Calculated properties

compound  system  theory  remark  ΔG of TS1 for Si-O bond formation at 25 °C with respect to the separate reactants [kJ/mol]
aqueous reaction SiF3-N(SiH3)2 + OH⁻ (Si–N scission, SiN_x cluster model)  1 M etchant, 4 more waters treated explicitly, associative channel  LC-ωPBE-D3(BJ)/SMD//B3LYP-D4  this method missed its lab check; no saddle was found, so a constrained structure stands in for it; in ωB97M-V/SMD it lies below a neighboring minimum, so is no barrier from that side  34.2